bare molybdenum(110), MoO2Cl2 adsorbed on a full inhibitor layer of benzoic acid (bound by PhCOOH → C7H5O2* + ½ H2; 2.0 per nm²), 1.54 nm² supercell | transition-state theory on rev-vdW-DF2//r2SCAN+rVV10 (remark: not checked against measurements; with estimated vibrations) | Arrhenius activation energy for molecular desorption (400 °C) 1.85 eV | log10 of the rate coefficient for molecular desorption in s⁻¹ at 250 °C 0.3 | log10 of the rate coefficient for molecular desorption in s⁻¹ at 400 °C 4.3 | log10 of the rate coefficient for molecular desorption in s⁻¹ at 550 °C 6.8
Si(100)-(2×1), with one H on each dimer atom, carrying the product of Ru(PhEt)(Et-chd) → Ru(PhEt)* + Et-chd, reaction RuH(PhEt)* + H2 → RuH2(PhEt·H)*, 1.18 nm² supercell | r2SCAN+rVV10 (remark: not checked against measurements; a lower path may exist; the precursor's own reaction is doubtful) | activation energy from the adsorbed state 1.25 eV | saddle-point energy relative to the isolated reactants 1.17 eV
amorphous SiO$_{2}$ with a methylated surface, used as a model of SiOCH, having 2.8 Si-CH$_{3}$ and 1.4 OH per square nanometer, reaction O-[C3H9Si]* + Mn(iPr-amd)2 → O-Mn(iPr-amd)* + [C3H9Si]iPr-amd (Mn(iPr-amd)2 = bis(N,N'-diisopropylacetamidinato)manganese) at a full inhibitor layer of (dimethylamino)trimethylsilane (bound by SiMe3(NMe2) + H* → SiC3H9* + C2H7N; 0.7 per nm²), 1.45 nm² supercell | HSE06-D3(BJ)//r2SCAN+rVV10 (remark: not checked against measurements; one patch of a glass that a learned potential made; the slab may have a lower form) | saddle-point energy relative to the isolated reactants 1.14 eV | activation energy from the adsorbed state 2.25 eV | reaction energy from the separated reactants to the adsorbed products -0.24 eV | ΔE$_{r}$ for non-interacting reactants going to non-interacting products 1.17 eV
amorphous WO3 with 4.1 OH per nm² (a model of tungsten's native oxide), carrying the product of Mo(PhEt)2 → Mo(PhEt)* + PhEt, reaction Mo(PhEt)* + H2 → Mo(H2)* + PhEt, 1.46 nm² cell | r2SCAN+rVV10 (remark: not checked against measurements; a lower path may exist; from a constrained structure, not a true saddle; one patch of a glass that a learned potential made; the precursor's own reaction is doubtful) | activation energy from the adsorbed state 1.23 eV | saddle-point energy relative to the isolated reactants 1.12 eV
4H-SiC(0001), with one H on each top Si atom, reaction Si-H* + Hf(OtBu)4 → Si-OtBu* + HfH(OtBu)3 (Hf(OtBu)4 = tetrakis(tert-butoxo)hafnium), 1.56 nm² cell | r2SCAN+rVV10 (remark: on the hexagonally stacked one of this polytype's two terraces) | d_Si-O (new bond, product state) 1.61 Å
bare cobalt(0001), reaction CoCp(CO)2 → Co(CO)2* + C5H5* (CoCp(CO)2 = dicarbonyl(cyclopentadienyl)cobalt), 0.84 nm² surface unit cell, gas-phase pressure of 10 Pa | transition-state theory on r2SCAN+rVV10 (remark: this method missed its lab check on sticking probabilities; a higher saddle may lie on the way; a lower path may exist; a structure isn't fully relaxed; an unconfirmed saddle; other bonds change too; the product can fall back, so it assumes a further step that takes 1 s; with estimated vibrations) | lg(r$_{net}$ / s⁻¹) per site, competing pathways excluded, T = 150 °C 3.3 | lg(r$_{net}$ / s⁻¹) per site, competing pathways excluded, T = 250 °C 2.8 | lg(r$_{net}$ / s⁻¹) per site, competing pathways excluded, T = 350 °C 2.5 | lg(r$_{net}$ / s⁻¹) per site, competing pathways excluded, T = 450 °C 2.2
bare TiN(100), tricarbonyl(trimethylenemethane)ruthenium adsorbed on a full inhibitor layer of dichlorodimethylsilane (bound by SiMe2Cl2 → SiC2H6Cl* + Cl*; 1.7 per nm²), 1.78 nm² cell | transition-state theory on r2SCAN+rVV10 (remark: not checked against measurements; its electronic state is in doubt; with estimated vibrations) | Arrhenius activation energy for molecular desorption (250 °C) 1.05 eV | log10(ν$_{des}$ / s⁻¹) for desorption of the intact molecule at 250 °C 17.5 | log10 of the rate coefficient for molecular desorption in s⁻¹ at 150 °C 4.9 | log10 of the rate coefficient for molecular desorption in s⁻¹ at 250 °C 7.4 | log10 of the rate coefficient for molecular desorption in s⁻¹ at 350 °C 9.0
bare W(110), reaction [C2H6N]* + Hf(MeCp)2Me2 → Me* + [C2H6N]Hf(MeCp)2Me (Hf(MeCp)2Me2 = dimethylbis(methylcyclopentadienyl)hafnium) at a full inhibitor layer of bis(dimethylamino)dimethylsilane (bound by SiMe2(NMe2)2 → SiC4H12N* + C2H6N*; 1.3 per nm²), 1.48 nm² cell | r2SCAN+rVV10 (remark: not checked against measurements; from a constrained structure, not a true saddle) | saddle-point energy relative to the isolated reactants 2.18 eV | activation energy from the adsorbed state 2.88 eV
wurtzite CoO(0001) with 5.7 bridging OH per nm² (a model of cobalt's native oxide), reaction O-H* + HfCl4 → O-HfCl3* + HCl at a full inhibitor layer of 3-hexyne (bound by hexyne + H* → C6H11*; 2.8 per nm²), less one molecule per cell,, 1.40 nm² cell | r2SCAN+rVV10 (remark: not checked against measurements; from a constrained structure, not a true saddle; the products lie above the transition state) | saddle-point energy relative to the isolated reactants -2.02 eV | change in transition-state energy on inhibition, inhibited minus uninhibited, most favourable site on each surface 0.50 eV
amorphous HfO$_{2}$ surface bearing 6.7 OH groups per nm², reaction O-[C4H12NSi]* + MoCl5 → O-MoCl4* + [C4H12NSi]Cl at a full inhibitor layer of bis(dimethylamino)dimethylsilane (bound by SiMe2(NMe2)2 + H* → SiC4H12N* + C2H7N; 1.7 per nm²), less one molecule per cell,, 1.19 nm² surface unit cell, gas-phase pressure of 10 Pa | transition-state theory on r2SCAN+rVV10 (remark: not checked against measurements; its electronic state is in doubt; one patch of a glass that a learned potential made; with estimated vibrations) | log10 of the attempt frequency for reaction from the adsorbed state in s⁻¹ at 400 °C 13.2 | log10 of the rate constant from the adsorbed state in s⁻¹ at 400 °C 7.0
bare Cu(111), reaction AlH3(NMe3) → AlH2(NMe3)* + H* (AlH3(NMe3) = trihydrido(trimethylamine)aluminium) at a full inhibitor layer of aniline (bound by aniline → C6H6N* + ½ H2; 5.4 per nm²), 1.48 nm² cell | r2SCAN+rVV10 (remark: not checked against measurements; a lower path may exist; from a constrained structure, not a true saddle) | saddle-point energy relative to the isolated reactants 3.65 eV | activation energy from the adsorbed state 3.94 eV
bare ruthenium(0001), bis(1-dimethylamino-2-propoxo)copper adsorbed, 1.57 nm² supercell | r2SCAN+rVV10 (remark: the adsorbed molecule has a nearly broken bond) | molecular adsorption energy (negative if bound) -4.49 eV
amorphous MoO$_{3}$, OH coverage 4.1 nm⁻² (native MoOx model), reaction O-H* + MoO2Cl2 → O-MoO2Cl* + HCl at a full inhibitor layer of bis(dimethylamino)dimethylsilane (bound by SiMe2(NMe2)2 + H* → SiC4H12N* + C2H7N; 2.0 per nm²), less one molecule per cell,, 1.46 nm² surface unit cell, gas-phase pressure of 10 Pa | transition-state theory on r2SCAN+rVV10 (remark: not checked against measurements; one patch of a glass that a learned potential made; with estimated vibrations) | Arrhenius activation energy of the reaction from the adsorbed state at 400 °C 0.35 eV | log10 of the attempt frequency for reaction from the adsorbed state in s⁻¹ at 400 °C 12.0 | log10 of the rate constant from the adsorbed state in s⁻¹ at 400 °C 9.4 | base-10 logarithm of the reverse rate coefficient in s⁻¹ at 400 °C 10.1 | log10 of the reactive sticking probability at 400 °C -2.4
amorphous InGaZnO$_{4}$ surface bearing 6.9 OH groups per nm², reaction O-H* + MoOCl4 → O-MoOCl3* + HCl, 1.16 nm² supercell | ωB97M-V//r2SCAN+rVV10 (remark: r2SCAN+rVV10 missed its lab check on barriers; a higher saddle may lie on the way; an unconfirmed saddle; one patch of a glass that a learned potential made; the slab has a lower form) | saddle-point energy relative to the isolated reactants -0.78 eV
Si$_{0.5}$Ge$_{0.5}$(100) with Si-OH and Ge-H on every dimer, zigzagging between the two sides of the row, reaction Ge-H* + MoOCl4 → Ge-(MoOCl4·H)*, 1.22 nm² supercell | optB88-vdW//r2SCAN+rVV10 (remark: not checked against measurements; one random arrangement of the alloy) | reaction energy from the separated reactants to the adsorbed products -0.76 eV
native-oxide model for ruthenium consisting of a disordered RuO$_{2}$ layer on Ru(0001) with 3.8 OH per square nanometre, MoCl5 adsorbed on a full inhibitor layer of aniline (bound by aniline + OH* → C6H6N* + H2O; 3.8 per nm²), less one molecule per cell,, 1.57 nm² supercell | transition-state theory on r2SCAN+rVV10 (remark: not checked against measurements; one patch of a glass that a learned potential made; with estimated vibrations) | Arrhenius activation energy for molecular desorption (400 °C) 1.56 eV | log10(ν$_{des}$ / s⁻¹) for desorption of the intact molecule at 400 °C 19.0 | log10 of the rate coefficient for molecular desorption in s⁻¹ at 250 °C 3.9 | log10 of the rate coefficient for molecular desorption in s⁻¹ at 400 °C 7.3 | log10 of the rate coefficient for molecular desorption in s⁻¹ at 550 °C 9.4